{"formula": "CCs3NO", "sg": "No. 161", "xc": "r²SCAN", "formation enthalpy [eV/atom]": -0.73}
{"formula": "Rh4Sn", "sg": "I4/m", "xc": "GGA-PBE", "total magnetic moment per atom [Bohr magnetons per atom]": 0.00}
{"formula": "SeTe2Y2", "sg": "No. 166", "xc": "r2SCAN+rVV10", "density ρ [g/cm3]": 5.33, "E_compound − E_competing phases [meV per atom]": 101, "E_coh [eV/atom]": 5.03}
{"formula": "Ta3Ni4Si4", "sg": "Immm", "xc": "GGA-PBE", "shear modulus of elasticity [GPa]": 98, "Young's modulus [GPa]": 254}